{"compound": "F on O's site in amorphous InGaZnO4", "system": "at an O site originally bonded to Ga at 1.81 Å, Zn at 2.00 Å, In at 2.10 Å", "method": "HSE06", "remark": "a learned potential made the glass; not checked against measurements; one site in one model; includes a lasting rearrangement of the glass", "(1-/1+) level's depth below the conduction band minimum [eV]": -0.82}